{"compound": "ZrGeTe", "space_group": "P4/nmm", "system": "hole carriers", "method": "HSE06 + spin-orbit coupling", "thermoelectric power (TEP) at 600 K with doping of 1e+18 per cubic centimetre [μV K⁻¹]": 0, "thermoelectric power (TEP) at 600 K with doping of 1e+19 per cubic centimetre [μV K⁻¹]": 0, "thermoelectric power (TEP) at 600 K with doping of 1e+20 per cubic centimetre [μV K⁻¹]": 0, "thermoelectric power (TEP) at 600 K with doping of 1e+21 per cubic centimetre [μV K⁻¹]": -2}
{"compound": "Ca₃Sn₂O₇", "space_group": "Cmcm", "system": "hole carriers", "method": "HSE06 + spin-orbit coupling", "thermoelectric power (TEP) at 600 K with doping of 1e+18 per cubic centimetre [μV K⁻¹]": 729, "thermoelectric power (TEP) at 600 K with doping of 1e+19 per cubic centimetre [μV K⁻¹]": 530, "thermoelectric power (TEP) at 600 K with doping of 1e+20 per cubic centimetre [μV K⁻¹]": 334, "thermoelectric power (TEP) at 600 K with doping of 1e+21 per cubic centimetre [μV K⁻¹]": 158}